Simulation summary

Compound & Space group & Theory & Result \\
\hline
Cu2KSe2 & I4/mmm, no. 139 & DFT-r2SCAN & minimum over directions of the r2SCAN phonon-limited resistivity ρ at 300 K 34.14 μΩ cm; ratio of the largest to the smallest principal resistivity calculated with r2SCAN 7.28; Ziman resistivity ρe-ph at T = 77 K 9.51 μΩ cm; phonon-limited temperature coefficient of resistivity α (r2SCAN, 300 K) 0.348 % per K; Drude momentum relaxation time at T = 300 K calculated with r²SCAN 14.6 fs; r2SCAN plasma frequency 2.65 eV \\
theta-copper dialuminide & - & DFT-r2SCAN & minimum over directions of the r2SCAN phonon-limited resistivity ρ at 300 K 5.42 μΩ cm; ratio of the largest to the smallest principal resistivity calculated with r2SCAN 1.04; Ziman resistivity ρe-ph at T = 77 K (r²SCAN) 0.68 μΩ cm; phonon-limited (1/ρ)(dρ/dT) at T = 300 K 0.382 % per K; Drude momentum relaxation time at T = 300 K calculated with r²SCAN 11.5 fs; r2SCAN plasma frequency 8.72 eV \\
ZrGeSi & Cmcm & DFT-r2SCAN & minimum over directions of the r2SCAN phonon-limited resistivity ρ at 300 K 14.92 μΩ cm; ratio of the largest to the smallest principal resistivity calculated with r2SCAN 3.81; Ziman resistivity ρe-ph at T = 77 K (r²SCAN) 2.34 μΩ cm; phonon-limited temperature coefficient of resistivity α (r2SCAN, 300 K) 0.386 % per K; Drude momentum relaxation time at T = 300 K calculated with r²SCAN 21.9 fs; r2SCAN plasma frequency 3.30 eV \\
Mg3Sb & Pm-3m, no. 221 & DFT-r2SCAN & minimum over directions of the r2SCAN phonon-limited resistivity ρ at 300 K 8.71 μΩ cm; ratio of the largest to the smallest principal resistivity calculated with r2SCAN 1; Ziman resistivity ρe-ph at T = 77 K (r²SCAN) 1.53 μΩ cm; phonon-limited temperature coefficient of resistivity α (r2SCAN, 300 K) 0.357 % per K; Drude relaxation time at 300 K 12.7 fs; r2SCAN plasma frequency 6.65 eV \\